Formula & System & Functional & Remark & Result \\
\hline
a-Si₃N₄ with 4.3 NH₂/nm² and 4.3 NH/nm² & reaction Ru(chd)(CO)3 → Ru(chd)(CO)2* + CO (Ru(chd)(CO)3 = tricarbonyl(1,3-cyclohexadiene)ruthenium), lateral cell area: 1.16 nm² & HSE06-D3(BJ)//r²SCAN+rVV10 & not checked against measurements; its edge-sharing tetrahedra may be unusually reactive; one patch of a glass that a learned potential made; the slab has a lower form & reaction energy from the separated reactants to the adsorbed products 0.08 eV; reaction energy between isolated reactants and isolated products 0.29 eV; energy required to desorb the gaseous product 0.21 eV \\
transfer of one chlorine atom from adsorbed MoNCl₃ to the Mo/N-terminated β-Mo₂N(001) surface to leave adsorbed MoNCl₂ & - & RPBE//rev-vdW-DF2 & this method puts whole depositions too far uphill & reaction energy with each species adsorbed separately 0.12 eV \\
clean Mo(110) & reaction ZnEt2 → ZnEt* + Et* (ZnEt2 = diethylzinc), lateral cell area: 1.12 nm² & RPBE//r²SCAN+rVV10 & not checked against measurements & reaction energy from the separated reactants to the adsorbed products -1.14 eV \\
Cl-terminated Si₀.₅Ge₀.₅(100)-(2×1) (one Cl per dimer atom) & reaction Cl* + GeH4 → H* + GeH3Cl, lateral cell area: 1.22 nm² & HSE06-D3(BJ)//r²SCAN+rVV10 & not checked against measurements; one random arrangement of the alloy & reaction energy from the separated reactants to the adsorbed products -0.05 eV; reaction energy between isolated reactants and isolated products 0.07 eV; energy required to desorb the gaseous product 0.12 eV \\
amorphous InGaZnO₄ surface with an OH density of 6.9 nm⁻² & reaction O-H* + Ru(EtCp)2 → O-Ru(EtCp)* + EtCpH (Ru(EtCp)2 = bis(ethylcyclopentadienyl)ruthenium) at a full inhibitor layer of butanethiol (bound by BuSH + OH* → C4H9S* + H2O; 5.2 per nm²), less one molecule per cell,, lateral cell area: 1.16 nm² & rev-vdW-DF2//r²SCAN+rVV10 & not checked against measurements; one patch of a glass that a learned potential made; the reference layer relaxed to a lower form; the slab has a lower form & reaction energy between isolated reactants and isolated products 2.34 eV \\
reaction cyclo[CH2CH2CH2CH2CH2]* → cyclo[CH2CH2CH2CH2CH]* + H* on Si-terminated C49-TiSi2(021) (axes a < c < b) & - & r²SCAN+rVV10//rev-vdW-DF2 & not checked against measurements & reaction energy with each species adsorbed separately -0.66 eV \\
elementary step SiHI₃* → SiHI₂* + I* at the Ni/Si-terminated (111) surface of NiSi & - & optB88-vdW//rev-vdW-DF2 & not checked against measurements & reaction energy with each species adsorbed separately -1.60 eV \\
clean Ru(0001) & reaction BuSH → C4H9S* + H* (by C-H scission; BuSH = butanethiol), lateral cell area: 1.01 nm² & optB88-vdW//r²SCAN+rVV10 & not checked against measurements & ΔE_rxn (separated reactants → adsorbed products, surface annealed) -1.96 eV \\